Calculated properties

With RPBE//r²SCAN+rVV10, we obtain for a neutral Te atom on Si's site in clean Si(001)-2×1, strained by +3.0% in its plane (2.51 nm² cell) (remark: r2SCAN+rVV10 missed its lab check) a segregation energy from the ninth to the third atomic layer (under a dimer row), negative if favourable of -0.70 eV.